ordered In1.5Ga0.5S1.5Se1.5 (No. 146), -1% equibiaxial strain in (0001)
functional: r²SCAN
atomic volume: 22.7 Å3/atom